Computed values

SG4 gives MgZnTe2 (space group I-42d) (-1% biaxial strain in the (110) plane) a calculated E_gap of 1.80 eV.